Computed values

Formula, Symmetry, Functional, Remark, Result
orthorhombic BaCaSn, "Pnma, No. 62", r2SCAN shifted to the HSE06 gap, -, calculated absorption onset energy minus bandgap 0.07 eV; optical absorption edge at 10 μm⁻¹ (direct transitions only) 1.39 eV; α_dir(589 nm) 44 per μm; ideal PCE at 0.5 μm absorber thickness (direct transitions only) 19.6 %
Tl2PmYSe4, P2/m, r2SCAN+rVV10 shifted to the HSE06 gap, 4f levels left out, calculated absorption onset energy minus bandgap 1.12 eV; optical absorption edge at 10 μm⁻¹ (direct transitions only) 3.49 eV; α_dir(589 nm) 0.022 per μm; ideal PCE at 0.5 μm absorber thickness (direct transitions only) 4.9 %
monoclinic Li2Mn2Br7, "C2/m, No. 12", r2SCAN+U+rVV10 shifted to the HSE06 gap, -, calculated absorption onset energy minus bandgap 0.03 eV; optical absorption edge at 10 μm⁻¹ (direct transitions only) 1.01 eV; ideal PCE at 0.5 μm absorber thickness (direct transitions only) 29.0 %
tetragonal LiSrAgGeS4, "I-4, No. 82", r2SCAN shifted to the HSE06 gap, -, calculated absorption onset energy minus bandgap 1.05 eV; optical absorption edge at 10 μm⁻¹ (direct transitions only) 3.70 eV; α_dir(589 nm) 0.00 per μm; ideal PCE at 0.5 μm absorber thickness (direct transitions only) 2.0 %
monoclinic Sn4TeS3, "Pm, No. 6", r2SCAN+rVV10 shifted to the HSE06 gap, -, calculated absorption onset energy minus bandgap 0.43 eV; optical absorption edge at 10 μm⁻¹ (direct transitions only) 1.81 eV; α_dir(589 nm) 43 per μm; ideal PCE at 0.5 μm absorber thickness (direct transitions only) 17.1 %
Ca3P4, Fdd2, r2SCAN shifted to the HSE06 gap, -, calculated absorption onset energy minus bandgap 0.30 eV; optical absorption edge at 10 μm⁻¹ (direct transitions only) 2.02 eV; α_dir(589 nm) 21 per μm; ideal PCE at 0.5 μm absorber thickness (direct transitions only) 22.0 %
trigonal KLiCeBr6, "P-31c, No. 163", r2SCAN+rVV10 shifted to the HSE06 gap, -, calculated absorption onset energy minus bandgap 0.15 eV; optical absorption edge at 10 μm⁻¹ (direct transitions only) 2.86 eV; α_dir(589 nm) 0.00 per μm; ideal PCE at 0.5 μm absorber thickness (direct transitions only) 7.2 %
monoclinic Rb3Al2P3, "P2_1/m, No. 11", r2SCAN+rVV10 shifted to the HSE06 gap, -, calculated absorption onset energy minus bandgap 0.13 eV; optical absorption edge at 10 μm⁻¹ (direct transitions only) 2.99 eV; α_dir(589 nm) 0.00 per μm; ideal PCE at 0.5 μm absorber thickness (direct transitions only) 11.8 %